Calculated properties

Calculations on a pair of substitutional Mn and S atoms on the Cu sublattice of cubic copper (Cu) [Fm-3m] (108-site supercell, 3.60 Å apart, on lattice sites 3.57 Å apart, sharing 4 host neighbours) with r2SCAN meta-GGA yield a magnetic moment of Mn of 3.94 μB and a magnetic moment of S of 0.01 μB.

Calculations on manganese as a solute on the (110) face of cubic tungsten (W) [Im-3m] (unreconstructed, with the step along [1-11], on the vicinal (5 4 -1) surface with terraces 11.6 Å wide, one Mn per 8.2 Å of step, with Mn attached to the step as an adatom) with GGA-PBEsol yield a magnetic moment of Mn of 3.4 μB.

With optB86b-vdW on r2SCAN geometries, we obtain for Mn diffusion via vacancies in hexagonal molybdenum phosphide (MoP) [P-6m2] (on Mo's site, paired with a vacancy of Mo) a magnetic moment of Mn (in the lowest state) of 2.08 μB.